HfZrO4 (Pc), vacancy of O next to interstitial H, polar orthorhombic phase, Hf and Zr in alternate (001) planes, charge -3, at a 3-fold site of O, C1 symmetry
functional: r2SCAN
shortest H–Zr bond length at the defect (96-site supercell, single k-point): 1.976 Å
total spin magnetic moment: 0 μB